DFT results

[ωB97M-V//ωB97X-D3(BJ)] gaseous Cu(acac)(NH3), name: (acetylacetonato)(ammine)copper (remark: the ion is at best metastable): Cu 4s share of the extra electron's orbital in the fragmented anion = 78 %, share of the extra electron's orbital in the fragmented anion that lies outside the free atoms' occupied shells = 14 %, root-mean-square radius of the extra electron's orbital in the fragmented anion = 2.4 Å